DFT results

- Mn/1T-HfSe2 monolayer (single adatom): r²SCAN+rVV10 (remark: this method missed its lab check on metal adatoms; may depend on the cell and k-mesh) adsorption energy from the free atom (negative if bound) -2.178 eV
- single rhenium atom on the (100) face of iron: RPBE (remark: the same calculation in r2SCAN+rVV10 missed its lab check on metal adatoms) adsorption energy from the free atom (negative if bound) -4.724 eV
- one Ti adatom on monolayer MoS2 stretched biaxially by 3%: PBEsol (remark: the same calculation in r2SCAN+rVV10 missed its lab check on metal adatoms; functionals disagree on its spin) adsorption energy from the free atom (negative if bound) -3.503 eV
- a single Nb adatom on W(211): RPBE (remark: the same calculation in r2SCAN+rVV10 missed its lab check on metal adatoms) adsorption energy from the free atom (negative if bound) -6.518 eV
- single chlorine atom on the (100) face of platinum: PBEsol (remark: not checked against measurements) adsorption energy from the free atom (negative if bound) -3.527 eV
- a single W adatom on Cu(110) under 1.5% of biaxial tension: r²SCAN+rVV10 (remark: this method missed its lab check on metal adatoms; the adatom is metastable, as it's lower once it enters or rearranges the surface; functionals disagree on its spin) adsorption energy from the free atom (negative if bound) -4.091 eV
- isolated Ir adatom on siloxane-terminated α-quartz SiO2(0001): HSE06+D3(BJ)//r²SCAN+rVV10 (remark: the same calculation in r2SCAN+rVV10 missed its lab check on metal adatoms) adsorption energy from the free atom (negative if bound) -0.760 eV
- single Mn atom adsorbed on the Ir(111) surface at a biaxial tensile strain of 3%: RPBE (remark: the same calculation in r2SCAN+rVV10 missed its lab check on metal adatoms) adsorption energy from the free atom (negative if bound) -3.501 eV
- single boron atom on the (0001) face of zinc: RPBE (remark: not checked against measurements; the adatom is metastable, as it's lower once it enters or rearranges the surface; the adatom is partly embedded, or the surface buckles under it) adsorption energy from the free atom (negative if bound) -3.125 eV
- Os/1T-PtSe2 monolayer (single adatom): rev-vdW-DF2 (remark: the same calculation in r2SCAN+rVV10 missed its lab check on metal adatoms; the adatom is metastable, as it's lower once it enters or rearranges the surface; functionals disagree on its spin) adsorption energy from the free atom (negative if bound) -3.768 eV
- a single Re adatom on Rh(110): PBEsol (remark: the same calculation in r2SCAN+rVV10 missed its lab check on metal adatoms; the adatom is metastable, as it's lower once it enters or rearranges the surface) adsorption energy from the free atom (negative if bound) -7.303 eV
- single Pt atom adsorbed on the Ti(0001) surface at a biaxial tensile strain of 3%: PBEsol (remark: the same calculation in r2SCAN+rVV10 missed its lab check on metal adatoms) adsorption energy from the free atom (negative if bound) -7.906 eV
- single F adatom supported on a WS2 monolayer sheet: rev-vdW-DF2 (remark: not checked against measurements) adsorption energy from the free atom (negative if bound) -1.666 eV
- a single In adatom on Ru(0001), with a full layer of H in fcc hollows: r²SCAN+rVV10 (remark: this method missed its lab check on metal adatoms) adsorption energy from the free atom (negative if bound) -2.562 eV
- a single In adatom on monolayer 1T-ZrS2: r²SCAN+rVV10 (remark: this method missed its lab check on metal adatoms; may depend on the cell and k-mesh) adsorption energy from the free atom (negative if bound) -2.506 eV
- single Ru adatom supported on a MoSe2 monolayer sheet: PBEsol (remark: the same calculation in r2SCAN+rVV10 missed its lab check on metal adatoms) adsorption energy from the free atom (negative if bound) -3.344 eV
- single Ni atom adsorbed on the Ta(110) surface at a biaxial tensile strain of 1.5%: PBEsol (remark: the same calculation in r2SCAN+rVV10 missed its lab check on metal adatoms) adsorption energy from the free atom (negative if bound) -5.602 eV
- Mg/NiAl(110) (single adatom, bare surface): rev-vdW-DF2 (remark: the same calculation in r2SCAN+rVV10 missed its lab check on metal adatoms) adsorption energy from the free atom (negative if bound) -1.613 eV
- Ni/α-Al2O3(0001) (single adatom, clean surface): PBEsol (remark: the same calculation in r2SCAN+rVV10 missed its lab check on metal adatoms; functionals disagree on its spin) adsorption energy from the free atom (negative if bound) -1.995 eV
- single Co adatom on monolayer h-BN under 3% of biaxial tension: rev-vdW-DF2 (remark: the same calculation in r2SCAN+rVV10 missed its lab check on metal adatoms; a closer site of lower spin may have been missed) adsorption energy from the free atom (negative if bound) -0.679 eV
- a single Pb adatom on bare β-Mo2N(001): r²SCAN+rVV10 (remark: this method missed its lab check on metal adatoms; the slab's magnetism may be an artefact) adsorption energy from the free atom (negative if bound) -3.951 eV
- isolated O adatom on clean anatase TiO2(101): HSE06+D3(BJ)//r²SCAN+rVV10 (remark: not checked against measurements) adsorption energy from the free atom (negative if bound) -1.840 eV
- one Pt adatom on graphene stretched biaxially by 1.5%: PBEsol (remark: the same calculation in r2SCAN+rVV10 missed its lab check on metal adatoms) adsorption energy from the free atom (negative if bound) -2.220 eV
- a single Na adatom on Pd(100): PBEsol (remark: the same calculation in r2SCAN+rVV10 missed its lab check on metal adatoms) adsorption energy from the free atom (negative if bound) -2.729 eV
- isolated Ni atom adsorbed on the bare (10-10) facet of wurtzite ZnO: HSE06+D3(BJ)//r²SCAN+rVV10 (remark: the same calculation in r2SCAN+rVV10 missed its lab check on metal adatoms; the adatom is metastable, as it's lower once it enters or rearranges the surface; D3's coefficients switch near this geometry) adsorption energy from the free atom (negative if bound) -2.059 eV
- a single Zn adatom on 4H-SiC(0001), with one H on each top Si atom: r²SCAN+rVV10 (remark: this method missed its lab check on metal adatoms) adsorption energy from the free atom (negative if bound) -0.095 eV
- a single S adatom on bare InP(110): r²SCAN+rVV10 (remark: not checked against measurements; probably depends on the cell's size) adsorption energy from the free atom (negative if bound) -3.259 eV
- single chromium atom on the (111) face of silver: r²SCAN+rVV10 (remark: this method missed its lab check on metal adatoms) adsorption energy from the free atom (negative if bound) -1.930 eV
- single carbon atom on the (100) face of niobium: PBEsol (remark: not checked against measurements) adsorption energy from the free atom (negative if bound) -10.066 eV
- single palladium atom on the (100) face of nickel: r²SCAN+rVV10 (remark: this method missed its lab check on metal adatoms) adsorption energy from the free atom (negative if bound) -4.307 eV
- a single W adatom on Hf(0001): RPBE (remark: the same calculation in r2SCAN+rVV10 missed its lab check on metal adatoms; the program warned about an electronic state; functionals disagree on its spin; the slab's magnetism may be an artefact) adsorption energy from the free atom (negative if bound) -4.905 eV
- single In adatom on bare CoSi2(111), ending in a Si-Co-Si trilayer: rev-vdW-DF2 (remark: the same calculation in r2SCAN+rVV10 missed its lab check on metal adatoms) adsorption energy from the free atom (negative if bound) -3.117 eV